Calculated properties

amorphous Ga-Zn oxide (Ga:Zn = 1:5), O atom (bonded to 4 Zn; 3.20 Å from the defect) at an O vacancy (charge +2; the missing O was bonded to 1 Ga and 3 Zn; nearest metals Zn at 2.3 Å, Zn at 2.4 Å, Ga at 2.7 Å, Zn at 2.7 Å and Zn at 3.2 Å)
functional: LAK on r²SCAN geometries
remark: such values missed their lab check; a learned potential made the glass
¹⁷O quadrupolar coupling constant C_Q: 2.68 MHz

amorphous Al2O3 with 7.2 OH per nm², C atom (bonded to 3 H and O) of intact adsorbed SiMe3(OMe), coverage 0.90 per nm²
functional: r²SCAN ΔSCF on r²SCAN+rVV10 geometries
remark: its lab check passed, but had no case like this; one small patch, and a learned potential made the glass; the surface is metastable, as it has a lower form
carbon 1s ionisation energy referred to the adsorbate-free surface's vacuum level after calibration against a single measured line: 292.17 eV

one Ti adatom on free-standing monolayer 1H-MoS$_{2}$ with two S vacancies, one per face at the closest possible separation, under 4% biaxial tensile strain
functional: RPBE on r²SCAN+rVV10 geometries
remark: the same calculation in r2SCAN+rVV10 missed its lab check
E$_{ads}$ at the most favorable site, referenced to the isolated atom, positive for binding: 5.00 eV
penetration transition-state energy vs. free atom: -2.91 eV
energy change from an adatom on the pristine sheet to the most stable site: -2.72 eV
energy change from an adatom on the pristine sheet to the transition state for crossing the sheet: -0.63 eV

clean Si(001)-2x1, one subsurface Sn just under the site, reaction SiH4(g) → SiH3* + H* (dissociative adsorption) at the two atoms of one dimer (bare Si and bare Si), 2.36 nm² cell
functional: HSE06-D3(BJ)//r²SCAN+rVV10
remark: not checked against measurements
energy of adsorption before reaction, with negative values for bound states: -0.46 eV
reaction energy ΔE, separated reactants → product: -2.31 eV

aqueous-phase silicon–nitrogen bond scission by two HF in silicon nitride modeled as the Si(OH)$_{3}$-N(SiH$_{3}$)$_{2}$ cluster, 3 further explicit waters, etchant at 1 mol/L, its parts already together, an alternative to the lowest path found, associative path
functional: PBE0-D3(BJ)/SMD//B3LYP-D4
remark: this method missed its lab check; ωB97M-V's Si-N barriers are far below those from measured etch rates
Gibbs free energy barrier at 25 °C (largest rise from the reactants or any preceding minimum): 74.2 kJ mol⁻¹

OH-terminated amorphous HfO$_{2}$ (6.7 OH nm⁻²), H2 adsorbed on a full inhibitor layer of bis(dimethylamino)dimethylsilane (bound by SiMe2(NMe2)2 + H* → SiC4H12N* + C2H7N; 1.7 per nm²), 1.19 nm² cell
functional: HSE06-D3(BJ)//r²SCAN+rVV10
remark: r2SCAN+rVV10 missed its lab check on layers' densities and losses; one patch of a glass that a learned potential made
energy change on adsorption of the intact molecule (negative if bound): -0.08 eV

reaction Ru(tmm)(CO)3* → Ru(CH2C(CH)CH2)(CO)3* + H* on Ru(10-15), tmm: trimethylenemethane
functional: r²SCAN+rVV10//rev-vdW-DF2
remark: this method puts whole depositions too far uphill
ΔE of reaction with adsorbates at infinite separation: -0.69 eV

zinc blende AlN doped with 25% Gd on the cation sites, stress-free, one quasi-random Al36Gd12N48 cell
functional: r²SCAN+rVV10
remark: not checked against measurements
relative energy with respect to the wurtzite phase: 109.0 meV per formula unit

aqueous-phase Si–C bond cleavage by H2O in Si(OH)$_{3}$-CH$_{2}$CH$_{2}$SiH$_{3}$ (SiC or SiCO cluster model), 3 further explicit waters, in pure water, direct path with no adduct
functional: r²SCAN-D4/SMD//B3LYP-D4
remark: this method missed its lab check
Gibbs free energy barrier at 25 °C (largest rise from the reactants or any preceding minimum): 181.5 kJ mol⁻¹
log₁₀(k$_{TST}$/s⁻¹) per bond (pure H₂O, 25 °C): -19.0

a-Ta$_{3}$N$_{5}$, one H2O molecule, at one cell's lowest site, centred 2.25 Å from the nearest atom of the undisturbed glass, closest contact H to N 1.71 Å, at rest
functional: r²SCAN+rVV10
remark: a learned potential made the glass; for the intact gas, which may also react with the glass
net charge of the molecule from Bader analysis: -0.03 e
largest bond distance within the molecule: 1.016 Å
Δr$_{max}$ of the host atoms: 0.51 Å
strain energy of the glass network: 0.65 eV

C2H6 adsorbed on amorphous SiO2 with 4.1 OH per nm², coverage 0.69 per nm², intact
functional: ωB97M-V//r²SCAN+rVV10
remark: the same calculation in r2SCAN+rVV10 missed its lab check; one small patch, and a learned potential made the glass; the surface is metastable, as it has a lower form
electronic adsorption energy ΔE$_{ads}$, exothermic negative: -0.37 eV

reduced-density amorphous InGaZnO$_{4}$ (ρ = 4.75 g cm⁻³), Zn atom (bonded to 4 O; 3.12 Å from the defect) at an O vacancy (charge +2; the missing O was bonded to 1 In and 3 Zn; nearest metals In at 2.0 Å, Zn at 2.0 Å, Zn at 2.3 Å, Zn at 3.1 Å and Zn at 3.2 Å)
functional: r2SCAN
remark: not checked against measurements; a learned potential made the glass; without the cell's charged background, about 0.2 eV higher per unit of positive charge; with the core hole its sign may differ
Zn 1s binding energy shift in the initial-state approximation, relative to the Zn mean in the pristine film: -0.19 eV
Zn 1s BE shift (initial state only, same atom, defective minus pristine): -0.17 eV